DFT results

Crystal, Space group, System, Theory, Result
Na₃ScO₃, Pm3̄m, -, HSE, theoretical Eg^dir 3.703 eV
Na₂HgSiS₃Se, Cm, -, HSE, frequency of the lowest Γ-point optical mode (negative values denote imaginary frequencies) 50.14 cm-1
Ca₂BeSbBi, Cmc2₁, -, r²SCAN, theoretical Eg^dir 0.924 eV
Mg₄ZnS₃Se₂, R3m, -, HSE, theoretical band gap 3.3 eV
CdPdAu₆, I4/mmm, pressure: 2 GPa, GGA-PBEsol, mean atomic volume 17 A^3/atom
KTe, Pbam, "(001) biaxial strain, ε = -2.4%", HSE, theoretical band gap 1.6 eV
Rb₃K₃Hg₃Te₂Se, Imm2, -, GGA-PBEsol, theoretical band gap 1.8 eV
AgRbK₂OI₂, I4mm, -, r²SCAN, mean atomic volume 35 A^3/atom
SrSc2S4, I422, -, rev-vdW-DF2, ΔEf -1.9 eV atom⁻¹
YInGa₂N₄, I4̄, -, GGA-PBEsol, C13 132.7 GPa; C33 162.5 GPa; C44 82.00 GPa; polycrystalline Poisson's ratio ν (Hill average) 0.347; longitudinal sound velocity vl (polycrystalline) 6.018 km s⁻¹; transverse sound velocity vt of the polycrystalline aggregate 2.916 km s⁻¹
Cs₆OPo₂, P3̄m1, -, DD-r2SCANH, theoretical band gap 3.0 eV
La₂CuAuZn₄Ge₂, Amm2, -, GGA-PBEsol, bulk modulus B0 92 GPa